DFT results

transition-state theory on ωB97M-V//r²SCAN+rVV10 (no better than guessing on published processes) gives the initial uptake of Si2H6 with no inhibitor on Si(110), with one H on each top Si atom versus amorphous SiO2 with 4.1 OH per nm² (precursor at 10 Pa) (remark: r2SCAN+rVV10 missed its lab check on sticking probabilities; first steps on ideal surfaces, not a film's selectivity; one patch of a glass that a learned potential made; the slab has a lower form; this approach missed its lab check on selectivity) a log10 of the uptake rate on H-terminated Si(110) over that on SiO2 (400 °C) of -8.0, a log10 of the uptake rate on H-terminated Si(110) over that on SiO2 (500 °C) of -6.8 and a log10 of the uptake rate on H-terminated Si(110) over that on SiO2 (600 °C) of -5.9.